| crystal | case | theory | remark | energy of zero-point vibrations [eV] |
|---|---|---|---|---|
| gaseous NiH(iPr-amd) | name: (N,N'-diisopropylacetamidinato)hydridonickel | ωB97X-D3(BJ) | - | 6.835 |
| gaseous W(O)Et4 | name: tetraethyloxotungsten | ωB97X-D3(BJ) | - | 7.207 |
| gaseous Pd(OH)(Me-amd)⁻ | doublet, anion of: (N,N'-dimethylacetamidinato)(hydroxo)palladium | ωB97X-D3(BJ) | - | 3.856 |
| gaseous BH(tBu)2⁻ | doublet, anion of: bis(tert-butyl)borane | ωB97X-D3(BJ) | more diffuse functions might bind the anion more; the ion is at best metastable | 6.906 |
| gaseous SbCl3(SMe2)⁻ | doublet, anion of: trichloro(dimethyl sulfide)antimony | ωB97X-D3(BJ) | - | 2.167 |
| gaseous Hf(OMe)4(thf)⁺ | doublet, cation of: tetramethoxo(tetrahydrofuran)hafnium | ωB97X-D3(BJ) | - | 7.740 |
| gaseous Nb(SiMe3)F4 | name: tetrafluoro(trimethylsilyl)niobium | ωB97X-D3(BJ) | - | 3.303 |
| gaseous NbCl5(NCMe) | name: (acetonitrile)pentachloroniobium | ωB97X-D3(BJ) | - | 1.484 |
| gaseous MgCp(CF3) | name: (cyclopentadienyl)(trifluoromethyl)magnesium | ωB97X-D3(BJ) | - | 2.657 |
| gaseous Ti(OMe)4(SMe2)⁻ | doublet, anion of: (dimethyl sulfide)tetramethoxotitanium | ωB97X-D3(BJ) | - | 6.583 |
| gaseous LaH(OiPr)2 | name: hydridodiisopropoxolanthanum | ωB97X-D3(BJ) | - | 5.442 |
| gaseous ZrCl4(NCMe)⁻ | doublet, rearranged, anion of: (acetonitrile)tetrachlorozirconium | ωB97X-D3(BJ) | - | 1.395 |
| gaseous YCl3(thf)⁺ | doublet, cation of: trichloro(tetrahydrofuran)yttrium | ωB97X-D3(BJ) | - | 3.340 |
| gaseous Ti(OMe)4(OMe2) | name: (dimethyl ether)tetramethoxotitanium | ωB97X-D3(BJ) | - | 6.821 |
| gaseous V(tBu)Cl3⁻ | triplet, rearranged, anion of: (tert-butyl)trichlorovanadium | ωB97X-D3(BJ) | - | 3.374 |
| gaseous Cu(nacnac)(PF3)⁻ | doublet, anion of: (N,N'-dimethyl-2,4-pentanediiminato)(trifluorophosphine)copper | ωB97X-D3(BJ) | - | 5.492 |
| gaseous AlMe2(iPr-amd)⁻ | doublet, anion of: (N,N'-diisopropylacetamidinato)dimethylaluminium | ωB97X-D3(BJ) | the ion is at best metastable | 8.506 |
| gaseous Hf(NiPr2)(OMe)3 | name: (diisopropylamido)trimethoxohafnium | ωB97X-D3(BJ) | - | 8.713 |
| gaseous W(C2Me2)(CO)5⁻ | doublet, in loosely held pieces, anion of: (2-butyne)pentacarbonyltungsten | ωB97X-D3(BJ) | - | 3.424 |